Simulation summary

[r²SCAN+rVV10] AlAsSe in Pm, #6: volume per atom = 26.6 Å³ per atom
[BEEF-vdW] CaPd6Ag in P4/mmm: calculated bandgap energy = 0.00 eV
[HSEsol] Y7Cu16Sc8BTe32 in Cm, #8: density = 5.99 g/cc, energy above the convex hull of competing phases = 63 meV atom⁻¹
[r²SCAN+rVV10] Na2Sr7O8 in P-3m1: net spin moment = 0.00 μ_B/atom
[r²SCAN] Ge3SiO8(10-10) in P3221, #154 (remark: perhaps lowered by a distortion): specific surface energy = 1.55 J/m²
[r²SCAN] Ti5Hg2Al4 in I4/mmm, #139: bulk modulus B0 = 107 GPa
[r²SCAN] Ru15Os16IrSi32 in Im-3m, #229: bulk modulus B0 = 301 GPa
[r²SCAN+rVV10] Ba5Sb4Te3 in P-3m1, face: (0 0 1): (001) surface energy (lowest-energy termination) = 0.73 J/m², work function of the most stable (001) termination = 4.98 eV
[r²SCAN] Na3CuNb2Sb2O12 in P-1, #2: bulk modulus B0 = 81 GPa
[r²SCAN] PrCuS2 in P21/c, #14: shear modulus = 41 GPa, modulus of elasticity = 105 GPa
[r²SCAN+rVV10] Zr2InCBi in P-3m1, #164: net spin moment = 0.00 μ_B/atom
[HSE] PoTe2 in P-3m1, #164 (remark: without spin-orbit coupling): calculated bandgap energy = 0.74 eV
[r²SCAN] Y2ThNi9 in R-3m, #166 (remark: the magnetic order is undecided): maximum on-site magnetic moment = 0.16 Bohr magnetons, μ_0M_s = 0.06 T, magnitude of the spin polarization at the Fermi level = 42 %, lowest energy among non-FM spin configurations, referenced to FM = 1 meV per magnetic atom
[HSEsol] Ba16InAl7TaSb7S40 in Cm: volume per atom = 26.6 Å³ per atom
[r²SCAN] GeSi in P3112, #151: bulk modulus B0 = 76 GPa
[r²SCAN] LiMn2As in P-4m2, #115 (remark: the magnetic order is undecided): net spin moment = 0.93 μ_B/atom